First-principles data

Crystal, Space group, Case, Theory, E_vac − E_VBM [eV]
monoclinic C6H8ClCuN2(100), C2/c, "terminated by 2 H, with H beneath, from the bulk band edges", HSE06, 4.56
triclinic V2CoO6(110), -, "O-terminated, with half a plane of O, O, V and V2O2 beneath, from the bulk band edges", HSE06, 8.51
tetragonal YCs3F6(112), I4/mmm, "F-terminated, with 2 F beneath, from the bulk band edges", r2SCAN, 7.34
monoclinic HfSrGe2O7(100), C2, "GeO-terminated, with O beneath, from the bulk band edges", r2SCAN, 8.08
orthorhombic GaLa3OS5(101), Pnma, "LaGaS2-terminated, with S beneath, from the bulk band edges", r2SCAN, 5.80
cubic Ta2CaO6(100), -, "terminated by half a plane of CaO2, with 2 O beneath, from the bulk band edges", HSE06, 7.84
rhombohedral SnZnLa2O6(11-20), R-3, "terminated by 2 O, with O beneath, from the bulk band edges", HSE06, 6.85
monoclinic GeNTe(001), C2/m, "Te-terminated, with Ge beneath, from the bulk band edges", HSE06, 4.24